Simulation summary

SrReF6 (space group Fm-3m, cubic), (001)-oriented surface, 13.0 Å thick film / PBEsol / electron affinity (EA) 3.99 eV
Mo2SSe2Te, O_S in a sheet, substitution level 1/6 / HSE06 (remark: doubtful) / electron affinity (EA) 3.98 eV
GaAlSb2 (space group Pca2_1, orthorhombic), (110)-oriented surface, 10.6 Å thick film / HSE06 / electron affinity (EA) 4.02 eV
Zr3TiSe8 (space group R-3m), sheet, 2 layers / r²SCAN+D3(BJ) / electron affinity (EA) 5.45 eV
SrCa5O6 (space group C2/m), (010) surface, 15.4 Å film / BLYP+D3(BJ) / electron affinity (EA) 0.45 eV
Cd3ZnS3Te (space group P3m1, trigonal), (11-20)-oriented surface, 4.1 Å thick film / PBEsol / electron affinity (EA) 3.51 eV
SbAt3 (space group R-3, rhombohedral), 2D slab, 3 ML / HSE03 / electron affinity (EA) 4.13 eV
NaHgPS4 (space group I-4), (100) surface, 9.5 Å film / HSE06 (remark: doubtful: the cells may differ in a second way, such as a distortion that only some of them made, so their differences needn't come from the stated change) / electron affinity (EA) 2.89 eV
Bi2Te2Se (space group P2_1/m, monoclinic), (010)-oriented surface, 8.7 Å thick film / SG4 / electron affinity (EA) 4.56 eV
ULa2O6 (space group P-3m1, trigonal), (11-20)-oriented surface, 7.8 Å thick film / BLYP / electron affinity (EA) 3.01 eV
SrYAuSe3 (space group P2_1/m, monoclinic), (010)-oriented surface, 10.2 Å thick film / LDA / electron affinity (EA) 4.31 eV
Cd3Se2Te (space group Fdd2, orthorhombic), (010)-oriented surface, 13.2 Å thick film / mTASK / electron affinity (EA) 3.29 eV
AgInP2Se6 (space group P-31c), sheet, 1 layer / r²SCAN+rVV10 / electron affinity (EA) 4.27 eV
GaBNP, In_Ga in a sheet, substitution level 1/8 / PBEsol / electron affinity (EA) 4.08 eV
Ga2BP3 (space group P3m1, trigonal), (11-20)-oriented surface, 5.4 Å thick film / r2SCAN / electron affinity (EA) 5.24 eV
Ag2ClBr (space group Fmm2, orthorhombic), (110)-oriented surface, 8.1 Å thick film / LDA / electron affinity (EA) 4.10 eV
BeCdSSe (space group P3m1), (11-20) surface, 9.5 Å film / PBEsol / electron affinity (EA) 3.70 eV
BiGaTeO6 (space group P312), (11-20) surface, 10.4 Å film / TM / electron affinity (EA) 4.57 eV
TiSiC2 (space group R3m), (11-20) surface, 6.3 Å film / sX-LDA (remark: doubtful: the cells may differ in a second way, such as a distortion that only some of them made, so their differences needn't come from the stated change) / electron affinity (EA) 3.82 eV
Ba2SrSeO6 (space group Fm-3m, cubic), (110)-oriented surface, 11.8 Å thick film / BLYP / electron affinity (EA) 1.91 eV
CaZnTeO5 (space group C2/c), (110) surface, 10.1 Å film / HISS+SOC / electron affinity (EA) 2.99 eV
SrV2O6 (space group C2/m), (110) surface, 13.4 Å film / PBEsol / electron affinity (EA) 4.18 eV
Cs2AuH5 (space group I4mm), (100) surface, 15.5 Å film / TASK / electron affinity (EA) 0.40 eV
Ge2SSe, 2D slab / PBEsol / electron affinity (EA) 3.40 eV
InAl2NP2 (space group I-4m2, tetragonal), (100)-oriented surface, 3.7 Å thick film / HSE06 / electron affinity (EA) 3.50 eV
KCNS (space group Pbcm), (010) surface, 16.4 Å film / PBEsol / electron affinity (EA) 1.90 eV
NaC (space group Immm, orthorhombic), (010)-oriented surface, 10.8 Å thick film / r2SCAN / electron affinity (EA) 1.79 eV
LiMgCl2Br (space group P2_1/m, monoclinic), (010)-oriented surface, 7.5 Å thick film / HSE06 / electron affinity (EA) 2.21 eV
RbBS3 (space group P2_1/c, monoclinic), (001)-oriented surface, 8.4 Å thick film / WC / electron affinity (EA) 2.18 eV
Cd4HgSeTe4 (space group Imm2), (010) surface, 11.4 Å film / optB88-vdW / electron affinity (EA) 4.52 eV
BaWN3 (space group C2/m), (010) surface, 7.7 Å film / r²SCAN+D3(BJ)+SOC / electron affinity (EA) 1.68 eV
InSeO3F (space group P-1, triclinic), (010)-oriented surface, 12.4 Å thick film / HSE06 / electron affinity (EA) 3.83 eV